Computed values

Formula & Space group & Case & Method & Remark & Result \\
\hline
KCaNb2O6 & Cmmm & +3% shear strain between [010] and [001] & BEEF-vdW & - & density of states within about 0.2 eV of the Fermi level 0.189 states/eV per atom \\
Nb₄Ga₃ & P6/mmm & - & DFT (PBEsol) & - & density of states within about 0.2 eV of the Fermi level 0.843 states/eV per atom \\
Rb₂PdPtO₄ & Amm2 & - & DFT (r2SCAN) & - & density of states within about 0.2 eV of the Fermi level 0.726 states/eV per atom \\
TiSi & Cmmm & +1.5% uniaxial strain along [001], other dimensions held & hybrid DFT (HSE06) & - & density of states within about 0.2 eV of the Fermi level 0.400 states/eV per atom; mean Fermi velocity 5.355 10⁵ m/s; energy relative to the unstrained cell 2.665 meV/atom; uniaxial stress, positive in tension 3.803 GPa \\
GdNb₂Al₄ & I4/mmm & - & PBEsol+U & - & density of states within about 0.2 eV of the Fermi level 0.635 states/eV per atom; spin polarisation near the Fermi level -16.43 %; largest spin moment on one atom 6.960 μB \\
CdPt2Al & P4/mmm & - & MS-PBEl & - & density of states within about 0.2 eV of the Fermi level 0.263 states/eV per atom; mean Fermi velocity 8.808 10⁵ m/s \\
Sr2Zn3Al5 & P-4m2 & +3% biaxial strain in the (110) plane, other dimensions held & hybrid DFT (HSE06) & doubtful & density of states within about 0.2 eV of the Fermi level 0.318 states/eV per atom \\
HfTiAg & I4mm & - & DFT (PBEsol) & - & density of states within about 0.2 eV of the Fermi level 0.520 states/eV per atom; mean Fermi velocity 3.886 10⁵ m/s; shear modulus (Hill average) 52.75 GPa; Young's modulus (Hill average) 138.7 GPa; elastic constant C11 198.9 GPa; elastic constant C12 66.12 GPa \\
Sr₄CaZn & P4/mmm & - & DFT (PBEsol) & - & density of states within about 0.2 eV of the Fermi level 1.130 states/eV per atom; shear modulus (Hill average) 9.42 GPa; Young's modulus (Hill average) 23.73 GPa; elastic constant C11 34.24 GPa; elastic constant C12 3.48 GPa; elastic constant C13 12.84 GPa \\
Sn₂Hg₂SeTe₃ & R3̄m & same cell size and shape as Pb₂Hg₂SeTe₃ & DFT (r2SCAN) & - & density of states within about 0.2 eV of the Fermi level 0.343 states/eV per atom \\
HfZrIr₂Co₂Pb₂ & P4̄m2 & - & LDA (VWN) & - & density of states within about 0.2 eV of the Fermi level 0.664 states/eV per atom; spin polarisation near the Fermi level 35.03 %; largest spin moment on one atom 0.732 μB \\
Ni₃Sb & Pm3̄m & - & revTPSS & - & density of states within about 0.2 eV of the Fermi level 0.868 states/eV per atom; mean Fermi velocity 2.798 10⁵ m/s \\
LaLuCu₂Ni₂ & P3̄m1 & - & DFT (r2SCAN) & - & density of states within about 0.2 eV of the Fermi level 0.588 states/eV per atom \\
ZrNiAgSi₂ & I4̄m2 & - & r²SCAN+rVV10 & - & density of states within about 0.2 eV of the Fermi level 0.305 states/eV per atom \\
Ta₂Mo₂CN₃ & P3m1 & ε_[0001] = -1%, uniaxial & DFT (PBEsol) & - & density of states within about 0.2 eV of the Fermi level 0.309 states/eV per atom; energy relative to the unstrained cell 2.424 meV/atom; uniaxial stress, positive in tension -7.339 GPa \\
Mg₄Pd₃Cu & R3̄m & - & DFT-LDA & - & density of states within about 0.2 eV of the Fermi level 0.359 states/eV per atom \\